{"compound": "orthorhombic HfO₂ (hafnium oxide)", "space_group": "Pca2₁", "system": "(Hᵢ–C_O) defect complex, charge -1, at a 4-fold site of O, C1 symmetry, local vibrational mode: the 2nd highest of 3, a bend or wag of H across its bond to C", "method": "HSE06 at r²SCAN's lattice", "harmonic frequency [cm^-1]": 1027}
{"compound": "SiH₃-F + H₃O⁺(aq) (acid hydrolysis, Si–F cleavage)", "system": "3 further explicit waters, etchant at 1 mol/L, associative path", "method": "PBE0-D3(BJ)/SMD//B3LYP-D4", "remark": "this method missed its lab check; no saddle was found, so a constrained structure stands in for it; probably too high, as the hydronium must stay beside the bond", "Gibbs energy of activation Δ‡G for TS1 measured from the isolated reactants (formation of the Si-O bond, 25 °C) [kJ mol⁻¹]": 51.1}